## Sb2AsS2 [C2/m], biaxial ε_∥ = +1.5%, (100) plane
r²SCAN+D3(BJ) results
energy relative to the unstrained structure: 2.653 meV atom⁻¹
average in-plane stress (σ_xx + σ_yy)/2 (tensile > 0): 1.149 GPa

## W2CrSe4Te2 [P3m1], biaxial ε_∥ = -0.75%, (0001) plane
r²SCAN+rVV10 results
energy relative to the unstrained structure: 1.700 meV atom⁻¹
average in-plane stress (σ_xx + σ_yy)/2 (tensile > 0): -1.577 GPa

## Ga2SnTe [I-42d], -1.5% axial strain in the [100] direction
PET-OMat-S (machine-learned potential) results
energy relative to the unstrained structure: 0.677 meV atom⁻¹
uniaxial tensile stress (negative in compression): -0.470 GPa

## ZrHfSe2Te2 [P2/m], +1.5% uniaxial strain along [100]
rVV10 results
energy relative to the unstrained structure: 0.721 meV atom⁻¹
uniaxial tensile stress (negative in compression): 0.526 GPa

## Rb2PdPtO4 [Amm2], biaxial ε_∥ = +2.4%, (100) plane
SevenNet-0 (machine-learned potential) results
energy relative to the unstrained structure: 4.051 meV atom⁻¹
average in-plane stress (σ_xx + σ_yy)/2 (tensile > 0): 1.116 GPa

## Zn8AlGa [C2/m], biaxial ε_∥ = -1%, (001) plane
r2SCAN results
remark: doubtful
energy relative to the unstrained structure: 1.386 meV atom⁻¹

## Mo7Co6 [R-3m], +3% axial strain in the [1-100] direction
EAM (force field) results
energy relative to the unstrained structure: 9.317 meV atom⁻¹
uniaxial tensile stress (negative in compression): 7.138 GPa

## Pb4CdTe5 [I4/mmm], ε_biax = +2% in the (001) plane, all other strains zero
r2SCAN results
energy relative to the unstrained structure: 8.377 meV atom⁻¹
average in-plane stress (σ_xx + σ_yy)/2 (tensile > 0): 1.930 GPa

## CaVCrB6 [Imm2], biaxial ε_∥ = +0.8%, (001) plane
PET-OMAD-S (machine-learned potential) results
energy relative to the unstrained structure: 1.446 meV atom⁻¹
average in-plane stress (σ_xx + σ_yy)/2 (tensile > 0): 3.100 GPa

## high-pressure UO3, shear strain of +5.4% between the [100] and [010] directions
r²SCAN+SOC results
energy relative to the unstrained structure: 12.37 meV atom⁻¹
shear stress σ_s: 5.324 GPa

## chalcopyrite CdSiP2, biaxial ε_∥ = +0.75%, (001) plane
MACE-MPA-0 (machine-learned potential) results
energy relative to the unstrained structure: 0.729 meV atom⁻¹
average in-plane stress (σ_xx + σ_yy)/2 (tensile > 0): 0.703 GPa

## TiSi3O8 [P2/m], biaxial ε_∥ = +1.5%, (001) plane
SevenNet-0 (machine-learned potential) results
energy relative to the unstrained structure: 5.713 meV atom⁻¹
average in-plane stress (σ_xx + σ_yy)/2 (tensile > 0): 7.000 GPa

## NaSrHgBi [F-43m], biaxial ε_∥ = -3%, (001) plane
r2SCAN results
energy relative to the unstrained structure: 11.90 meV atom⁻¹
average in-plane stress (σ_xx + σ_yy)/2 (tensile > 0): -2.082 GPa

## In2GaAlSb2As2 [Cm], +1.6% axial strain in the [001] direction
PET-OMat-S+D3(BJ) (machine-learned potential) results
energy relative to the unstrained structure: 1.500 meV atom⁻¹
uniaxial tensile stress (negative in compression): 1.068 GPa

## CaEu2Al6Ge6 [P-31m], biaxial ε_∥ = -1.5%, (0001) plane
MACE-MPA-0 (machine-learned potential) results
energy relative to the unstrained structure: 2.855 meV atom⁻¹
average in-plane stress (σ_xx + σ_yy)/2 (tensile > 0): -1.400 GPa

## C10H4Bi2S2 [P21/c], +1% biaxial strain in the (001) plane
HSE06+D3(BJ) results
energy relative to the unstrained structure: 0.653 meV atom⁻¹
average in-plane stress (σ_xx + σ_yy)/2 (tensile > 0): 0.699 GPa

## SrBiO3 [P21/c], shear strain of +2.25% between the [100] and [010] directions
r2SCAN results
energy relative to the unstrained structure: 1.566 meV atom⁻¹
shear stress σ_s: 1.438 GPa

## AgIn3As2Te2 [P-4m2], shear strain of +0.75% between the [001] and [100] directions
r2SCAN results
energy relative to the unstrained structure: 0.112 meV atom⁻¹
shear stress σ_s: 0.163 GPa

## UCoGa [P-62m], biaxial ε_∥ = +1.6%, (0001) plane
MACE-MPA-0 (machine-learned potential) results
energy relative to the unstrained structure: 3.333 meV atom⁻¹
average in-plane stress (σ_xx + σ_yy)/2 (tensile > 0): 1.951 GPa

## full-Heusler Co2FeAl, biaxial ε_∥ = +0.8%, (110) plane
PET-OMat-S (machine-learned potential) results
energy relative to the unstrained structure: 1.799 meV atom⁻¹
average in-plane stress (σ_xx + σ_yy)/2 (tensile > 0): 3.082 GPa

## coesite (SiO2) [C2/c], -1.6% biaxial strain in the (010) plane
non-SCC DFTB (tight binding) results
energy relative to the unstrained structure: 4.295 meV atom⁻¹
average in-plane stress (σ_xx + σ_yy)/2 (tensile > 0): -3.796 GPa

## Ru2NiAl2 [I4mm], +1.2% uniaxial strain along [001]
PET-OMat-S (machine-learned potential) results
energy relative to the unstrained structure: 0.682 meV atom⁻¹
uniaxial tensile stress (negative in compression): 1.440 GPa

## Cs4Li3AgTi2Te8 [C2], biaxial ε_∥ = +2%, (001) plane
PET-OMat-S (machine-learned potential) results
energy relative to the unstrained structure: 2.474 meV atom⁻¹
average in-plane stress (σ_xx + σ_yy)/2 (tensile > 0): 0.524 GPa

## Ga2Al3AsSb4 [Cm], +2% axial strain along [010] at fixed cross-section
PET-OMat-S (machine-learned potential) results
energy relative to the unstrained structure: 3.174 meV atom⁻¹
uniaxial tensile stress (negative in compression): 1.751 GPa

## Sn2Ge2SeTe3 [Pm], +1.6% uniaxial strain along [010], other dimensions held
r²SCAN+rVV10 results
energy relative to the unstrained structure: 1.454 meV atom⁻¹
uniaxial tensile stress (negative in compression): 1.079 GPa

## TaAs [I41md], -2% uniaxial strain along [100]
r2SCAN results
energy relative to the unstrained structure: 4.464 meV atom⁻¹
uniaxial tensile stress (negative in compression): -4.396 GPa

## Ir5CoAl4 [P4/mmm], biaxial ε_∥ = -1%, (001) plane
MACE-MPA-0 (machine-learned potential) results
energy relative to the unstrained structure: 2.101 meV atom⁻¹
average in-plane stress (σ_xx + σ_yy)/2 (tensile > 0): -2.490 GPa

## Hg4Zn4SeSTe6 [P1], biaxial ε_∥ = +1.2%, (001) plane
PBEsol results
energy relative to the unstrained structure: 1.945 meV atom⁻¹
average in-plane stress (σ_xx + σ_yy)/2 (tensile > 0): 0.930 GPa

## Pb5SnS3Te3 [P3m1], +2.4% uniaxial strain along [0001], other dimensions held
PBEsol results
energy relative to the unstrained structure: 3.315 meV atom⁻¹
uniaxial tensile stress (negative in compression): 1.601 GPa

## CsInI3 [R-3], -0.75% biaxial strain in the (0001) plane
CHGNet 0.3.0 (machine-learned potential) results
energy relative to the unstrained structure: 0.092 meV atom⁻¹
average in-plane stress (σ_xx + σ_yy)/2 (tensile > 0): -0.044 GPa

## MnP-type NiGe, biaxial ε_∥ = +1%, (001) plane
PET-OMAD-S (machine-learned potential) results
energy relative to the unstrained structure: 1.732 meV atom⁻¹
average in-plane stress (σ_xx + σ_yy)/2 (tensile > 0): 2.077 GPa

## IrIn6O12 [R-3], -0.5% axial strain in the [0001] direction
r2SCAN results
energy relative to the unstrained structure: 0.224 meV atom⁻¹
uniaxial tensile stress (negative in compression): -0.962 GPa